Simulation summary

Within r2SCAN+rVV10, HBr adsorbate on monoclinic HfO2(001) bearing 7.6 bridging F per nm² from fluorination (coverage 0.95 per nm², intact) (remark: not checked against measurements; one of several forms of this termination; the surface is metastable, as it has a lower form; at best metastable, as a reacted form is lower in r2SCAN+rVV10) is found to have an adsorption energy (negative if bound) of -0.60 eV.

Within HSE06-D3//r2SCAN+rVV10, HNMe2 adsorbed on α-quartz SiO2(0001) with 9.7 geminal silanols per nm² (coverage 0.70 per nm², intact) (remark: the same calculation in r2SCAN+rVV10 missed its lab check) is found to have an adsorption energy (negative if bound) of -0.79 eV.

Mo(CO)6 on unpassivated TiN(100) (coverage 0.86 per nm², intact) was studied in rev-vdW-DF2 (remark: the same calculation in r2SCAN+rVV10 missed its lab check), where its adsorption energy (negative if bound) equals -1.10 eV.

Within r2SCAN+rVV10//rev-vdW-DF2, Al(CH3)Cl2 adsorbed on NiAl(110) exposing both Al and Ni atoms (remark: the same calculation in rev-vdW-DF2 missed its lab check) is found to have an adsorption energy (negative if bound) of -1.68 eV and a formation energy (against Al(s), CH4(g), HCl(g) and H2(g)) of -3.23 eV.

Al(CH3)Cl2 adsorbed on Mo(111) was studied in optB88-vdW//rev-vdW-DF2 (remark: the same calculation in rev-vdW-DF2 missed its lab check), where its adsorption energy (negative if bound) equals -3.43 eV and its formation energy (against Al(s), CH4(g), HCl(g) and H2(g)) equals -5.21 eV.

CH3CHCH2* on Ir(211) was studied in RPBE//rev-vdW-DF2 (remark: the same calculation in rev-vdW-DF2 missed its lab check), where its adsorption energy (negative if bound) equals -1.10 eV and its formation energy (against CH4(g) and H2(g)) equals 1.94 eV.

Within rev-vdW-DF2, W((CH3)3CN)2(N(CH3)2)2 adsorbed on Si-terminated tetragonal WSi2(112) (remark: this method missed its lab check) is found to have an adsorption energy (negative if bound) of -2.79 eV and a formation energy (against W(s), CH4(g), NH3(g) and H2(g)) of 7.32 eV.

SiH3 adsorbed on the hydroxylated monoclinic ZrO2 (-111) surface (4.5 bridging OH/nm²) (coverage 0.75 per nm², intact) was studied in RPBE-D3//r2SCAN+rVV10 (remark: not checked against measurements; a bond of the surface opens), where its adsorption energy (negative if bound) equals -1.19 eV.

Within r2SCAN+rVV10, atomic H adsorbed on hydroxylated wurtzite ZnO(10-10), with 3.0 terminal OH, 3.0 bridging OH and 3.0 H2O per nm² (coverage 0.75 per nm²) (remark: not checked against measurements; a self-trapped state could be lower; the gap nearly closes, so it's sensitive to the cell and method) is found to have an adsorption energy (negative if bound) of -2.12 eV and an adsorption energy (against half a free H2 molecule) of 0.21 eV.

WCl6 on an unpassivated Si(100) wafer surface, p(2×2) with buckled dimers (coverage 0.85 per nm², intact) was studied in rev-vdW-DF2//r2SCAN+rVV10 (remark: the same calculation in r2SCAN+rVV10 missed its lab check; partly dissociated, with a bond stretched by over 18%; at best metastable, as a reacted form is lower in r2SCAN+rVV10), where its adsorption energy (negative if bound) equals -2.72 eV.

(2,4-dimethylpentadienyl)(ethylcyclopentadienyl)ruthenium adsorbed on diamond(100)-(2×1), with one H on each dimer atom (coverage 0.99 per nm², intact) was studied in ωB97M-V//r2SCAN+rVV10 (remark: not checked against measurements), where its adsorption energy (negative if bound) equals -0.91 eV.

Within RPBE//rev-vdW-DF2, PtF6 on the silicon-terminated PtSi(011) surface, Miller index referred to axes b < a < c (remark: the same calculation in rev-vdW-DF2 missed its lab check; some starts fell apart, so it may be short-lived) is found to have an adsorption energy (negative if bound) of -5.53 eV and a formation energy (against Pt(s), HF(g) and H2(g)) of 3.04 eV.